DFT results

According to DFT (r2SCAN), a Ga atom (bonded to 4 O; 3.40 Å from the defect) at an O vacancy holding one H (charge -1; as H on metal; the missing O was bonded to 2 Ga and 1 Zn; nearest metals Ga at 1.5 Å, Ga at 1.5 Å, Zn at 2.1 Å, Zn at 3.5 Å and Zn at 3.6 Å) in amorphous 1:4:1 indium-gallium-zinc oxide (remark: such values missed their lab check; a learned potential made the glass; metals trap two of the electrons, and in HSE06 such forms are almost never as stable as charge +1) has a quadrupole coupling C_Q of ⁷¹Ga of -28.0 MHz and a field-gradient asymmetry η of 0.41. At the DFT (r2SCAN) level, a Ga atom (with a share of the trapped electrons; neighbours O at 1.91, 1.94 and 1.95 Å; nearest metal Zn at 2.42 Å; 1.6 Å from the defect) at an O vacancy with one H 2.8 Å away (charge -1; as H on metal; the missing O was bonded to 1 Ga and 2 Zn; the metals nearest to the vacant site are Zn at 1.5 Å, Ga at 1.6 Å, Zn at 1.9 Å, Zn at 3.2 Å and Zn at 3.5 Å) in a-GaZnO (Ga:Zn = 1:5) (remark: such values missed their lab check; a learned potential made the glass; metals trap two of the electrons, and in HSE06 such forms are almost never as stable as charge +1) shows a quadrupole coupling C_Q of ⁷¹Ga of 24.2 MHz and a field-gradient asymmetry η of 0.76. At the LAK on r2SCAN geometries level, a Ga atom (bonded to 4 O; 3.96 Å from the defect) at an O vacancy with one H 4.2 Å away (charge -1; as H on metal; the missing O was bonded to 1 Ga and 3 Zn; the metals nearest to the vacant site are Zn at 1.4 Å, Zn at 1.4 Å, Zn at 1.6 Å, Zn at 3.4 Å and Zn at 3.4 Å) in amorphous 1:3:6 indium-gallium-zinc oxide (remark: such values missed their lab check; a learned potential made the glass; metals trap two of the electrons, and in HSE06 such forms are almost never as stable as charge +1) shows a quadrupole coupling C_Q of ⁷¹Ga of -20.9 MHz. According to HSE06 on r2SCAN geometries, a Ga atom (bonded to 4 O; 3.83 Å from the defect) at an O vacancy (charge 0; the missing O was bonded to 2 Ga and 2 Zn; nearest metals Ga at 1.2 Å, Ga at 1.6 Å, Zn at 2.4 Å, Zn at 2.4 Å and Zn at 3.4 Å) in a-GaZnO (Ga:Zn = 1:1) (remark: such values missed their lab check; a learned potential made the glass) has a quadrupole coupling C_Q of ⁷¹Ga of 26.8 MHz. According to HSE06 on r2SCAN geometries, a Ga atom (bonded to 5 O; 3.84 Å from the defect) at an O vacancy (charge +2; the missing O was bonded to 1 In and 2 Ga; nearest metals Ga at 2.1 Å, Ga at 2.3 Å, In at 3.2 Å, In at 3.4 Å and Ga at 3.5 Å) in amorphous 1:2:1 indium-gallium-zinc oxide (remark: such values missed their lab check; a learned potential made the glass; the structure isn't a minimum in HSE06; includes a lasting rearrangement of the glass) has a quadrupole coupling C_Q of ⁷¹Ga of -18.6 MHz. At the r2SCAN with semicore states level, a Ga atom (bonded to 5 O at 1.84 to 2.00 Å) in amorphous 3:2:1 indium-gallium-zinc oxide (quenched structure 6, no defects) (remark: such values missed their lab check; a learned potential made the glass) shows a quadrupole coupling C_Q of ⁷¹Ga of -17.3 MHz. According to DFT (r2SCAN), a Ga atom (bonded to 4 O; 3.29 Å from the defect) at an O vacancy with one H 2.6 Å away (charge -1; as H on metal; the missing O was bonded to 3 In; the metals nearest to the vacant site are In at 1.6 Å, In at 2.2 Å, In at 2.5 Å, In at 2.8 Å and Ga at 3.0 Å) in a-InGaO (In:Ga = 3:1) (remark: such values missed their lab check; a learned potential made the glass; it may ionize in a larger cell; metals trap two of the electrons, and in HSE06 such forms are almost never as stable as charge +1) has a quadrupole coupling C_Q of ⁷¹Ga of 17.1 MHz and a field-gradient asymmetry η of 0.33. According to LAK on r2SCAN geometries, a Ga atom (bonded to 6 O at 1.89 to 2.19 Å) (the lower in coupling of 2 such) in amorphous Ga-Zn oxide (Ga:Zn = 5:1) (defect-free, quenched sample 6) (remark: such values missed their lab check; a learned potential made the glass) has a quadrupole coupling C_Q of ⁷¹Ga of -19.6 MHz. According to LAK on r2SCAN geometries, a Ga atom (bonded to 4 O and 1 H; to 5 O without the defect; 1.74 Å from the defect) at an O vacancy holding two H (charge +2; as one H on metal and a hydroxyl; the missing O was bonded to 3 Ga; nearest metals Ga at 1.8 Å, Ga at 1.9 Å, Ga at 2.3 Å, Ga at 3.0 Å and Ga at 3.7 Å) in amorphous-phase Ga2O3 (remark: such values missed their lab check; a learned potential made the glass) has a quadrupole coupling C_Q of ⁷¹Ga of -9.0 MHz. According to LAK on r2SCAN geometries, a Ga atom (bonded to 6 O at 1.93 to 2.12 Å) in a-InGaO (In:Ga = 1:2) (quenched structure 3, no defects) (remark: such values missed their lab check; a learned potential made the glass) has a quadrupole coupling C_Q of ⁷¹Ga of -13.1 MHz. At the HSE06 on r2SCAN geometries level, a Ga atom (bonded to 4 O; to 5 O without the defect; 2.37 Å from the defect) at an O vacancy (charge +2; the missing O was bonded to 1 In, 2 Ga and 1 Zn; nearest metals Zn at 2.2 Å, Ga at 2.3 Å, Ga at 2.4 Å, In at 2.5 Å and Zn at 3.4 Å) in amorphous 3:1:2 indium-gallium-zinc oxide (remark: such values missed their lab check; a learned potential made the glass) shows a quadrupole coupling C_Q of ⁷¹Ga of -19.5 MHz. According to LAK on r2SCAN geometries, a Ga atom (bonded to 5 O; 3.51 Å from the defect) at an O vacancy (charge 0; the missing O was bonded to 4 Ga; nearest metals Ga at 1.5 Å, Ga at 2.0 Å, Ga at 2.3 Å, Ga at 2.4 Å and Ga at 3.3 Å) in a-InGaO (In:Ga = 1:5) (remark: such values missed their lab check; a learned potential made the glass) has a quadrupole coupling C_Q of ⁷¹Ga of -21.8 MHz. At the HSE06 on r2SCAN geometries level, a Ga atom (bonded to 4 O; 3.35 Å from the defect) at an O vacancy (charge 0; the missing O was bonded to 2 In and 1 Ga; nearest metals Ga at 1.5 Å, In at 1.7 Å, In at 2.2 Å, Ga at 3.3 Å and Ga at 3.5 Å) in amorphous In-Ga-Zn oxide (In:Ga:Zn = 1:1:2) (remark: such values missed their lab check; a learned potential made the glass) shows a quadrupole coupling C_Q of ⁷¹Ga of 25.0 MHz. At the LAK on r2SCAN geometries level, a Ga atom (bonded to 4 O; 3.76 Å from the defect) at interstitial H (charge -1; as a hydroxyl; nearest metals Ga at 2.3 Å, In at 2.6 Å, In at 2.7 Å, Ga at 2.7 Å and Ga at 2.7 Å) in a-InGaO (In:Ga = 1:1) (remark: such values missed their lab check; a learned potential made the glass; metals trap two of the electrons, and in HSE06 such forms are almost never as stable as charge +1; includes a lasting rearrangement of the glass; the sign means little, as η is near 1) shows a quadrupole coupling C_Q of ⁷¹Ga of 10.7 MHz. According to LAK on r2SCAN geometries, a Ga atom (bonded to 5 O; 3.98 Å from the defect) at an O vacancy holding one H (charge +1; as H on metal; the missing O was bonded to 1 In, 1 Ga and 1 Zn; nearest metals In at 1.7 Å, Zn at 2.1 Å, Ga at 2.4 Å, In at 3.2 Å and In at 3.4 Å) in amorphous 2:3:1 indium-gallium-zinc oxide (remark: such values missed their lab check; a learned potential made the glass; includes a lasting rearrangement of the glass; the sign means little, as η is near 1) has a quadrupole coupling C_Q of ⁷¹Ga of -19.3 MHz. At the DFT (r2SCAN) level, a Ga atom (bonded to 4 O; 3.72 Å from the defect) at an O vacancy (charge +2; the missing O was bonded to 1 Ga and 3 Zn; nearest metals Zn at 2.3 Å, Zn at 2.4 Å, Zn at 2.7 Å, Ga at 3.0 Å and Ga at 3.5 Å) in a-GaZnO (Ga:Zn = 1:2) (remark: such values missed their lab check; a learned potential made the glass) shows a quadrupole coupling C_Q of ⁷¹Ga of -19.9 MHz and a field-gradient asymmetry η of 0.82.